DFT results

r2SCAN+D3(BJ) run on C4H5BrClN3 (P-1, #2), ε_biax = +4.5% in the (001) plane, all other strains zero (remark: doubtful) finished: me* = 3.80 m₀
r²SCAN run on MgZrO3 (P4mm, #99), same cell size and shape as MgTiO3 finished: me* = 0.43 m₀
r²SCAN run on PbCdSnS3 (P3m1, #156) finished: me* = 0.27 m₀
mBJ run on Li8ZrSnO8 (Amm2, #38) finished: me* = 0.89 m₀
GGA-PBEsol run on ordered Zr0.75Ti0.25O2 (I-42m, #121), under biaxial strain of -0.8% in the (001) plane (remark: doubtful) finished: me* = 2.94 m₀
rev-vdW-DF2 run on InGaO3 (Cmc21, #36) finished: me* = 0.21 m₀
EV93 run on CdAl2O4 (R3m, #160) finished: me* = 0.36 m₀
AM05 run on In2AlSb3 (Imm2, #44) (remark: doubtful: the gap is so narrow that the bands may be inverted) finished: me* = 0.02 m₀
r2SCAN+rVV10 run on C10H6Ga2F4N4 (C2/m, #12), under uniaxial strain of -1.5% in the [001] direction (remark: doubtful) finished: me* = 3.30 m₀
LDA run on C4H10Se (P1, #1), under biaxial strain of +1.5% in the (010) plane (remark: doubtful) finished: me* = 0.94 m₀
GGA-PBEsol run on BaTiSe3 (P3m1, #156) finished: me* = 0.70 m₀
rVV10 run on C14H4Se12 (P-1), on the lattice of C14H4S12 finished: me* = 1.79 m₀
r²SCAN run on Cd2As2O7 (P-1) finished: me* = 0.30 m₀
HSE run on NbSe2Cl2, freestanding sheet, in-plane uniaxial ε = +2%, ⊥ shortest lattice translation finished: me* = 1.49 m₀
r²SCAN run on Al7Sb5As2 (R3m), +2% biaxial strain in the (0001) plane, other dimensions held finished: me* = 0.19 m₀
r2SCAN+D3(BJ) run on C25H23NO (C2) (remark: doubtful) finished: me* = 1.84 m₀